Calculated properties

Calculations on tetragonal Cs2Li2SSe in P4mm, No. 99 with PBEsol yield an elastic-constant Debye temperature T_D of 205.8 K. Calculations on Sc3TiSn2N2 in P3m1 with HSE06 (remark: doubtful: it includes the strain energy of another functional's geometry) yield a ΔE_f of -1.30 eV/atom. Calculations on monoclinic RbKP2F8 in C2, No. 5 (on the lattice of RbKAs2F8) with r²SCAN+D3(BJ) yield a calculated minimum direct band gap of 5.319 eV. With optB88-vdW, we obtain for hexagonal MoVTe4 in P-6m2, No. 187 a magnetization M of 0.16 μ_B/atom. With TASK, we obtain for tetragonal In2SbN in P-4m2, No. 115 a density of states N(E) averaged over approximately E_F ± 0.4 eV of 0.418 states/eV per atom. Calculations on tetragonal HfTi3C2N2 in I4/mmm, No. 139 with PET-OMAD-S (machine-learned potential) yield a second-order elastic constant C44 of 150.5 GPa, a Poisson's ratio (Voigt–Reuss–Hill average) of 0.222, a longitudinal sound speed in the polycrystalline material of 8.002 km s⁻¹, a speed of sound (shear waves, polycrystal) of 4.783 km s⁻¹ and an elastic-constant Debye temperature T_D of 726.1 K. With PET-OMat-S+D3(BJ) (machine-learned potential), we obtain for trigonal Mg2HgZn5S8 in P3m1, No. 156 an average volume per atom of 20.9 A^3/atom. Calculations on cubic TaRuP in F-43m, No. 216 with LDA yield a harmonic average of the effective mass of holes over crystal directions of 0.613 m_0.